Computed values

| Formula | Space group | Case | Method | Remark | Result |
|---|---|---|---|---|---|
| Ge2Sn2TeSSe2 | Cm | at 0.5 GPa | r²SCAN+rVV10 | doubtful: two programs disagree under rev-vdW-DF2 | lattice constant a 14.31 angstrom |
| C10H20MgO12 | P-1 | at 1 GPa | rVV10 | doubtful | harmonic average of the effective mass of holes over crystal directions 3.938 m_e |
| WCrPd6 | Pmm2 | on the lattice of WCrNi6 | r2SCAN | - | calculated E_gap 0.00 eV |
| KRhF6 | R-3 | +1% biaxial strain in the (10-10) plane | HSE06 | - | largest single-site spin moment (m_max) 1.359 μ_B |
| ordered ZnTe0.5Se0.5 | P-4m2 | - | PBEsol+U+D4 | - | volume 24.7 Å³ per atom |
| In4AlP3SbAs | Cc | P1 order with 100% unlike pairs | r2SCAN | - | enthalpy of formation -0.36 eV atom⁻¹ |
| Ti2Sn | P63/mmc | +2.4% shear strain between [1-100] and [0001] | LDA | doubtful: the average over energy may be far from the value at the Fermi level itself, and can even change the other way | electronic DOS in a window of about ±0.2 eV centered on the Fermi energy 0.669 states/eV per atom |
| Sc6Al2O | Fm-3m | - | vdW-DF2 | - | lowest zone-center optical phonon frequency (negative if imaginary) 91.38 cm-1 |
| AuS | P63/mmc | - | N12-SX | - | calculated E_gap 0.00 eV |
| Na2ZnF4 | I4/mmm | - | HSE06 | - | calculated lowest direct band-gap energy E_dir 7.379 eV; harmonic average of the effective mass of holes over crystal directions 1.173 m_e |
| SrMgAg2Ga2 | P-3m1 | - | PBEsol | - | volume 21.4 Å³ per atom |
| PdNi3Au3In5 | P3m1 | - | LDA | - | calculated E_gap 0.00 eV |
| CsInS2 | R-3m | - | RPA@r²SCAN | - | enthalpy of formation -1.16 eV atom⁻¹ |
| C3H6N8 | P-1 | at 3 GPa | r²SCAN+D3(BJ) | - | calculated E_gap 4.19 eV |
| CoNi4Cu3 | P2/m | +2% biaxial strain in the (001) plane | LDA | - | calculated E_gap 0.00 eV |
| MoAg2 | Immm | - | SevenNet-0 (machine-learned potential) | - | enthalpy of formation 0.51 eV atom⁻¹ |